formula; space group; case; functional; remark; result
amorphous SiO2 with 4.1 OH per nm²; -; "reaction O-H* + Hf(MeCp)2Me(OMe) → O-Hf(MeCp)2(OMe)* + CH4 (Hf(MeCp)2Me(OMe) = methoxo(methyl)bis(methylcyclopentadienyl)hafnium) at a full inhibitor layer of acetic acid (bound by AcOH + OH* → C2H3O2* + H2O; 3.4 per nm²), 1.45 nm² cell, gas at 10 Pa"; transition-state theory on rev-vdW-DF2//r²SCAN+rVV10; "not checked against measurements; a spectator ligand has slipped on or left its metal; one patch of a glass that a learned potential made; the slab has a lower form; with estimated vibrations"; log10 kr (reverse reaction, kr in s⁻¹) at 250 °C -3.8
reaction Ti(CH3C(CH3)O)* → Ti* + CH3C(CH3)O* on N/Ti-terminated TiN(100); -; -; harmonic transition-state theory on RPBE//rev-vdW-DF2; -; "base-10 logarithm of the forward reaction rate constant in s⁻¹ at 200 °C -7.3; base-10 logarithm of the forward reaction rate constant in s⁻¹ at 300 °C -3.9; base-10 logarithm of the forward reaction rate constant in s⁻¹ at 400 °C -1.4; log10 of the reverse rate constant in s⁻¹ at 300 °C, per site at unit coverages 13.1"
the gas-phase dissociative electron attachment e⁻ + GeMe2Br2 → GeMeBr2⁻ + CH3; -; -; PBE0-D3(BJ)//ωB97X-D3(BJ); not checked against measurements; minimum energy thermochemically required for the reaction at 0 K 0.32 eV
bare amorphous InGaZnO4 substrate; -; "surface O atom (bonded to Ga, Zn and In, and to Mo of the adsorbate; 1.9 Å below the adsorbate-free surface's top heavy atom) beside intact adsorbed MoO2Cl2, coverage 0.86 per nm²"; r²SCAN on r²SCAN+rVV10 geometries; "one small patch, and a learned potential made the glass; partly dissociated, with a bond stretched by over 18%; at best metastable, as a reacted form is lower"; "net Bader charge of the oxygen atom in the ground state -1.31 e; Bader charge on O in the core-hole state, including the charge of the hole -0.82 e"
the gas-phase dissociation GeH2MeCl → GeH2Me + Cl; -; -; PBE0-D3(BJ)//ωB97X-D3(BJ); not checked against measurements; bond dissociation energy (BDE) at 0 K 4.21 eV
alpha-Al2O3; R-3c; Cl on O's site, with the pure elements as reservoirs; HSE; "a lower state may be missing; not checked against measurements"; "formation energy for EF in the middle of the band gap 6.20 eV; thermodynamically stable charge state at EF = E_VBM + Eg/2 1 e; formation energy E_f of the defect with charge +1 for a Fermi level at the top of the valence band 2.14 eV"
a 2-atom Zn cluster on bare AlN(10-10); -; lowest flat-lying form; r²SCAN+rVV10; -; "minimum Zn-Zn interatomic distance in the cluster 2.92 angstrom; closest contact with a surface N atom 2.11 angstrom; total Bader charge of the cluster -0.07 e; sum of the Hirshfeld spin moments of the cluster atoms 0.0 Bohr magnetons; metal–support adhesion energy of the whole cluster, with the free cluster held in its adsorbed shape (positive if bound) 2.03 eV"
reaction Ru(CO)* → Ru* + CO* on Ru(0001) precovered with 9.8 CO per nm²; -; 1.02 nm² cell; harmonic transition-state theory on optB88-vdW//rev-vdW-DF2; "the same calculation in rev-vdW-DF2 missed its lab check on clean surfaces' barriers; an adsorbed state may be short-lived; only an estimate, as no saddle converged; may be too fast, as any rise to the separated fragments isn't counted"; "base-10 logarithm of the forward reaction rate constant in s⁻¹ at 200 °C 11.5; base-10 logarithm of the forward reaction rate constant in s⁻¹ at 300 °C 11.7; base-10 logarithm of the forward reaction rate constant in s⁻¹ at 400 °C 11.9"
α-AlF3; R-3c; Co on Al's site; r²SCAN; -; "nearest-neighbour Co–F distance, charge state -1 1.98 angstrom; off-centre displacement of the Co atom at charge -1 0.00 angstrom"
HfSi(210) surface reaction CH3* → CH2* + H* (Si-terminated slab, cell edges b < c < a); -; -; harmonic transition-state theory on optB88-vdW//rev-vdW-DF2; the same calculation in rev-vdW-DF2 missed its lab check on barriers; "base-10 logarithm of the forward reaction rate constant in s⁻¹ at 200 °C 5.5; base-10 logarithm of the forward reaction rate constant in s⁻¹ at 300 °C 6.8; base-10 logarithm of the forward reaction rate constant in s⁻¹ at 400 °C 7.8; log10 of the reverse rate constant in s⁻¹ at 300 °C, per site at unit coverages 4.3"
amorphous TiO2 with 4.1 OH/nm²; -; "reaction O-H* + Ru(EtCp)2 → O-Ru(EtCp)* + EtCpH (Ru(EtCp)2 = bis(ethylcyclopentadienyl)ruthenium) at a full inhibitor layer of ethanol (bound by EtOH + OH* → C2H5O* + H2O; 4.1 per nm²), less one molecule per cell,, 1.46 nm² cell"; optB88-vdW//r²SCAN+rVV10; "not checked against measurements; one patch of a glass that a learned potential made; the separated products may be too high"; reaction energy including product desorption, relative to the separated reactants 1.88 eV
GaN(0001) slab in which three of every four top gallium atoms carry OH and the fourth carries H2O; -; (dimethylamino)trimethylsilane adsorbed, 1.05 nm² cell; HSE06-D3(BJ)//r²SCAN+rVV10; "not checked against measurements; the polar slab has an unscreened field; the slab has a lower form"; adsorption energy for molecular (undissociated) adsorption, negative if favourable -0.67 eV